the gas-phase dissociation BMeF → BMe + F was studied in CCSD(T)//ωB97X-D3(BJ) (remark: not checked against measurements), where its bond strength (BDE, 0 K) equals 5.85 eV.